When Ba2PaZrO6 (#123) is calculated with r2SCAN, the states at Fermi level with spin-orbit coupling is 0.42 per eV per atom.
We ran HSE06 on Ba4CaHf3O12 (#229) and found that its sizes of the largest moments within atomic spheres (O) is 0.28 μB.
We ran r2SCAN on CaPbTeO6 (#149) and found that its volume is 14 Å³/atom.
We ran r2SCAN on GeVS2 (#194) and found that its interband ε2 (0.5 eV) is 43, its interband ε2 (0.75 eV) is 14, its interband ε2 (1 eV) is 17, its interband ε2 (1.25 eV) is 9.8, its interband ε2 (1.5 eV) is 12 and its interband ε2 (2 eV) is 17.